amorphous oxide of In and Ga in the atomic ratio 1:5, Ga atom (neighbours O at 1.88, 1.90, 1.94, 1.95 and 1.96 Å; nearest metal Ga at 2.91 Å; 2.62 Å from the defect) at interstitial H (charge +1; as a hydroxyl; nearest metals Ga at 2.3 Å, Ga at 2.5 Å, Ga at 2.6 Å, Ga at 2.7 Å and Ga at 2.9 Å) by r2SCAN ΔSCF (remark: not checked against measurements; a learned potential made the glass; without the cell's charged background, about 0.2 eV higher per unit of positive charge) => Ga 2p chemical shift in binding energy, referenced to the average of all Ga sites in the defect-free film 0.19 eV
amorphous oxide of Ga and Zn in the atomic ratio 5:1, Ga atom (with a share of the trapped electrons; neighbours O at 1.85, 1.97 and 2.01 Å; nearest metal Ga at 2.51 Å; 1.44 Å from the defect) at an O vacancy (charge 0; the missing O was bonded to 3 Ga; nearest metals Ga at 1.3 Å, Ga at 1.4 Å, Ga at 3.0 Å, Ga at 3.2 Å and Ga at 3.5 Å) by r2SCAN ΔSCF (remark: not checked against measurements; a learned potential made the glass; includes a lasting rearrangement of the glass) => Ga 2p chemical shift in binding energy, referenced to the average of all Ga sites in the defect-free film -0.07 eV
amorphous 1:4:1 indium-gallium-zinc oxide, Ga atom (neighbours O at 1.81, 1.82, 1.86 and 1.89 Å; nearest metal Zn at 2.92 Å; 2.44 Å from the defect) at interstitial H (charge +1; as a hydroxyl; nearest metals Ga at 2.4 Å, In at 2.7 Å, Ga at 3.0 Å, Zn at 3.1 Å and Ga at 3.4 Å) by HSE06 ΔSCF on r2SCAN geometries (remark: not checked against measurements; a learned potential made the glass; without the cell's charged background, about 0.2 eV higher per unit of positive charge) => Ga 2p chemical shift in binding energy, referenced to the average of all Ga sites in the defect-free film 0.09 eV
amorphous In-Ga-Zn oxide (In:Ga:Zn = 2:1:1), nearest metal to an H on metal at an O vacancy holding one H (charge -1; with two electrons trapped on metals) by r2SCAN ΔSCF (remark: not checked against measurements; a learned potential made the glass; without the cell's charged background, about 0.2 eV higher per unit of positive charge; most sites may ionize in a larger cell; some sites aren't minima in HSE06; some sites include a lasting rearrangement of the glass; most sites are probably less stable than at charge +1) => avg. ΔBE(Ga 2p) (10 Ga sites, vs. mean Ga BE of the defect-free film) -0.08 eV, lowest Ga 2p binding energy shift among 10 Ga sites with respect to the Ga average in the defect-free film -0.65 eV, Ga 2p binding energy minus its mean over Ga atoms in the defect-free film, highest of 10 sites where the atom in question is Ga 0.29 eV
amorphous oxide of Ga and Zn in the atomic ratio 2:1, Ga atom (neighbours O at 1.81, 1.84 and 1.91 Å; H at 1.54 Å; nearest metal Zn at 3.03 Å; 1.54 Å from the defect) at an O vacancy holding one H (charge +1; as H on metal; the missing O was bonded to 2 Ga and 1 Zn; nearest metals Ga at 2.1 Å, Zn at 2.4 Å, Ga at 2.5 Å, Ga at 2.6 Å and Zn at 3.2 Å) by HSE06 ΔSCF on r2SCAN geometries (remark: not checked against measurements; a learned potential made the glass; without the cell's charged background, about 0.2 eV higher per unit of positive charge) => Ga 2p chemical shift in binding energy, referenced to the average of all Ga sites in the defect-free film 0.04 eV
amorphous oxide of In and Ga in the atomic ratio 2:1, Ga atom (neighbours O at 1.83, 1.86, 2.08 and 2.11 Å; H at 1.54 Å; nearest metal In at 3.20 Å; 1.54 Å from the defect) at an O vacancy holding two H (charge 0; as two H on metals; the missing O was bonded to 1 In and 2 Ga; nearest metals Ga at 1.9 Å, Ga at 2.0 Å, In at 2.5 Å, In at 3.1 Å and In at 3.3 Å) by HSE06 ΔSCF on r2SCAN geometries (remark: not checked against measurements; a learned potential made the glass) => Ga 2p chemical shift in binding energy, referenced to the average of all Ga sites in the defect-free film -0.42 eV
amorphous HfO2 film on amorphous In3GaZn2O8, Ga atom (bonded to 4 O at 1.80 to 1.94 Å; 3.7 Å from the defect's centre; 1.1 Å into the amorphous In3GaZn2O8 from the interface) at an O vacancy with added 2 H (charge +4; 0.3 Å into the amorphous In3GaZn2O8 from the interface) in a stack by r2SCAN ΔSCF on HSE06 geometries (remark: atoms' shifts narrowly missed their lab check; one small model of the interface; includes a wider rearrangement of the stack; the passivant doesn't stay bonded at the defect) => Ga 2p CLS vs. mean BE inside defect-free a-In3GaZn2O8 0.83 eV
amorphous Ga2O3, Ga atom (with a share of the trapped electrons; neighbours O at 1.85, 1.89 and 1.97 Å; nearest metal Ga at 2.44 Å; 5.19 Å from the defect) at interstitial H (charge -1; as a hydroxyl; nearest metals Ga at 2.4 Å, Ga at 2.5 Å, Ga at 2.6 Å, Ga at 2.6 Å and Ga at 2.9 Å) by r2SCAN ΔSCF (remark: not checked against measurements; a learned potential made the glass; metals trap two of the electrons; includes a lasting rearrangement of the glass; without the cell's charged background, about 0.2 eV higher per unit of positive charge) => Ga 2p chemical shift in binding energy, referenced to the average of all Ga sites in the defect-free film 0.24 eV
amorphous 1:2:1 indium-gallium-zinc oxide, Ga atom (with a share of the trapped electrons; neighbours O at 1.85, 1.95 and 1.95 Å; nearest metal Ga at 2.46 Å; 6.24 Å from the defect) at interstitial H (charge -1; as a hydroxyl; nearest metals In at 2.7 Å, In at 2.9 Å, Ga at 3.1 Å, Ga at 3.2 Å and In at 3.2 Å) by LAK ΔSCF on r2SCAN geometries (remark: not checked against measurements; a learned potential made the glass; metals trap two of the electrons, and in HSE06 such forms are almost never as stable as charge +1; includes a lasting rearrangement of the glass; without the cell's charged background, about 0.2 eV higher per unit of positive charge) => Ga 2p chemical shift in binding energy, referenced to the average of all Ga sites in the defect-free film -0.53 eV
amorphous 4:1:1 indium-gallium-zinc oxide, Ga atom (with a share of the trapped electrons; neighbours O at 1.87, 1.88 and 1.96 Å; nearest metal Zn at 2.49 Å; 1.74 Å from the defect) at an O vacancy (charge 0; the missing O was bonded to 2 In, 1 Ga and 1 Zn; nearest metals Zn at 1.7 Å, Ga at 1.7 Å, In at 2.4 Å, In at 2.4 Å and Ga at 3.3 Å) by r2SCAN ΔSCF (remark: not checked against measurements; a learned potential made the glass) => Ga 2p chemical shift in binding energy, referenced to the average of all Ga sites in the defect-free film -0.60 eV
ZnO, Ag replacing Zn complexed with Ga replacing Zn, charge 0, atom: Ga with 4 O at 1.82 to 1.88 Å, part of the defect by HSE06 ΔSCF on r2SCAN geometries (remark: such values missed their lab check, which had only other elements) => Ga 2p binding energy minus that of gallium substituting for zinc in charge state +1 -0.56 eV